Computed values

formula  case  method  remark  result
polar orthorhombic (Pca21) HfO2 with Sr on 6.25% of the cation sites and compensating vacancies on 3.12% of the O sites  (001) film at -2% biaxial strain, one quasi-random Hf30Sr2O62 cell, single domain, axis 1 the long one and 3 along the polarization as counted from fluorite  PBEsol  not checked against measurements  piezoelectric tensor component e33 -0.87 C/m²; piezoelectric tensor component e31 -0.72 C/m²; piezoelectric tensor component e32 -1.65 C/m²; piezoelectric tensor component e15 -0.04 C/m²; piezoelectric tensor component e24 0.59 C/m²
boron-doped wurtzite Al₀.₇₅Sc₀.₂₅N (2.08% of cation sites)  zero stress, one Al₃₅Sc₁₂BN₄₈ special quasirandom structure (SQS), single-domain  r2SCAN  not checked against measurements  piezoelectric tensor component e33 2.19 C/m²; piezoelectric tensor component e31 -0.68 C/m²; piezoelectric tensor component e15 -0.21 C/m²; substrate-clamped piezoelectric coefficient (e31,f) -1.80 C/m²
wurtzite GaN with Gd on 33.3% of the cation sites  (0001) film at +3% biaxial strain, one quasi-random Ga32Gd16N48 cell, single domain  r2SCAN+rVV10  not checked against measurements  piezoelectric tensor component e33 2.01 C/m²; piezoelectric tensor component e31 -0.46 C/m²; piezoelectric tensor component e15 -0.18 C/m²; substrate-clamped piezoelectric coefficient (e31,f) -1.44 C/m²
polar o-ZrO₂ with 3.12% of the cations replaced by Sr and 1.56% of the O sites left vacant as compensation  Zr₃₁SrO₆₃ SQS (one configuration), (111) film, in-plane strain +3% biaxial, single domain, long axis labelled 1, polarization axis labelled 3 with its sense taken from the fluorite parent  r2SCAN+rVV10  not checked against measurements  piezoelectric tensor component e33 -1.53 C/m²; piezoelectric tensor component e31 -2.24 C/m²; piezoelectric tensor component e32 -2.85 C/m²; piezoelectric tensor component e15 -0.22 C/m²; piezoelectric tensor component e24 1.01 C/m²
polar o-Hf₀.₅Zr₀.₅O₂ with 12.5% of the cations replaced by Gd and 3.12% of the O sites left vacant as compensation  mechanically free, single Hf₁₄Zr₁₄Gd₄O₆₂ SQS, monodomain, long axis as 1, polarization as 3, sign of P taken from the fluorite reference  LDA  not checked against measurements  piezoelectric tensor component e33 -0.92 C/m²; piezoelectric tensor component e31 0.27 C/m²; piezoelectric tensor component e32 -1.09 C/m²; piezoelectric tensor component e15 0.28 C/m²; piezoelectric tensor component e24 0.90 C/m²
polar o-ZrO₂ with 12.5% of the cations replaced by Lu and 3.12% of the O sites left vacant as compensation  mechanically free, single Zr₂₈Lu₄O₆₂ SQS, monodomain, long axis as 1, polarization as 3, sign of P taken from the fluorite reference  r2SCAN+rVV10  not checked against measurements; functionals disagree widely  piezoelectric tensor component e33 -0.43 C/m²
wurtzite-type AlN with calcium substituted on 16.7% and titanium on 16.7% of the cation sites  (0001) monodomain film, in-plane biaxial strain -2%, a single quasi-random Al₃₂Ca₈Ti₈N₄₈ configuration  r2SCAN+rVV10  not checked against measurements  piezoelectric tensor component e33 1.13 C/m²; piezoelectric tensor component e31 -0.71 C/m²; piezoelectric tensor component e15 -0.43 C/m²; substrate-clamped piezoelectric coefficient (e31,f) -1.19 C/m²
wurtzite-type ZnO with lithium substituted on 25% and scandium on 25% of the cation sites  zero stress, one Zn₂₄Li₁₂Sc₁₂O₄₈ special quasirandom structure (SQS), single-domain  r2SCAN  not checked against measurements  piezoelectric tensor component e33 2.75 C/m²; piezoelectric tensor component e31 -0.53 C/m²; piezoelectric tensor component e15 -0.26 C/m²; substrate-clamped piezoelectric coefficient (e31,f) -3.11 C/m²
wurtzite-type AlN with strontium substituted on 12.5% and tin on 12.5% of the cation sites  zero stress, one Al₃₆Sr₆Sn₆N₄₈ special quasirandom structure (SQS), single-domain  PBEsol  not checked against measurements  piezoelectric tensor component e33 1.18 C/m²; piezoelectric tensor component e31 -0.54 C/m²; piezoelectric tensor component e15 -0.39 C/m²; substrate-clamped piezoelectric coefficient (e31,f) -0.97 C/m²
polar orthorhombic (Pca2_1) Hf₀.₅Zr₀.₅O₂, Y on 3.12% of cation sites, Gd on 3.12% of cation sites, compensating O vacancies on 1.56% of O sites  mechanically free, single Hf₁₅Zr₁₅YGdO₆₃ SQS, monodomain, long axis as 1, polarization as 3, sign of P taken from the fluorite reference  HSE06  not checked against measurements  piezoelectric tensor component e33 -1.25 C/m²; piezoelectric tensor component e31 -1.64 C/m²; piezoelectric tensor component e32 -1.52 C/m²; piezoelectric tensor component e15 -0.27 C/m²; piezoelectric tensor component e24 0.55 C/m²
Al- and Nb-codoped o-HfO₂ (Pca2₁), Al at 3.12% and Nb at 3.12% of the cation sublattice  mechanically free, single Hf₃₀AlNbO₆₄ SQS, monodomain, long axis as 1, polarization as 3, sign of P taken from the fluorite reference  PBEsol  not checked against measurements  piezoelectric tensor component e33 -1.43 C/m²; piezoelectric tensor component e31 -1.94 C/m²; piezoelectric tensor component e32 -1.54 C/m²; piezoelectric tensor component e15 -0.32 C/m²; piezoelectric tensor component e24 0.71 C/m²
polar orthorhombic (Pca21) ZrO2 with Zn on 3.12% of the cation sites and compensating vacancies on 1.56% of the O sites  (111) film at +2% biaxial strain, one quasi-random Zr31ZnO63 cell, single domain, axis 1 the long one and 3 along the polarization as counted from fluorite  PBEsol  not checked against measurements  piezoelectric tensor component e33 -1.23 C/m²; piezoelectric tensor component e31 -2.16 C/m²; piezoelectric tensor component e32 -1.98 C/m²; piezoelectric tensor component e15 -0.31 C/m²; piezoelectric tensor component e24 0.80 C/m²
wurtzite ZnO with Mg on 66.7% of the cation sites  stress-free, one quasi-random Mg32Zn16O48 cell, single domain  PBEsol  not checked against measurements  piezoelectric tensor component e33 1.61 C/m²; piezoelectric tensor component e31 -0.66 C/m²; piezoelectric tensor component e15 -0.43 C/m²; substrate-clamped piezoelectric coefficient (e31,f) -1.66 C/m²
wurtzite Al0.75Sc0.25N with Mg on 12.5% of the cation sites and compensating vacancies on 4.17% of the N sites  stress-free, one quasi-random Al30Sc12Mg6N46 cell, single domain  r2SCAN+rVV10  not checked against measurements  piezoelectric tensor component e33 2.53 C/m²; piezoelectric tensor component e31 -0.65 C/m²; piezoelectric tensor component e15 -0.22 C/m²; substrate-clamped piezoelectric coefficient (e31,f) -2.23 C/m²
polar o-ZrO₂ with 18.8% of the cations replaced by Sb and 4.69% of the O sites left vacant as compensation  mechanically free, single Zr₂₆Sb₆O₆₁ SQS, monodomain, long axis as 1, polarization as 3, sign of P taken from the fluorite reference  LDA  not checked against measurements  piezoelectric tensor component e33 -1.05 C/m²; piezoelectric tensor component e31 -1.11 C/m²; piezoelectric tensor component e32 -1.27 C/m²; piezoelectric tensor component e15 -0.26 C/m²; piezoelectric tensor component e24 0.53 C/m²
neodymium-doped wurtzite GaN (25% of cation sites)  zero stress, one Ga₃₆Nd₁₂N₄₈ special quasirandom structure (SQS), single-domain  PBEsol  not checked against measurements  piezoelectric tensor component e33 1.25 C/m²; piezoelectric tensor component e31 -0.65 C/m²; piezoelectric tensor component e15 -0.40 C/m²; substrate-clamped piezoelectric coefficient (e31,f) -1.20 C/m²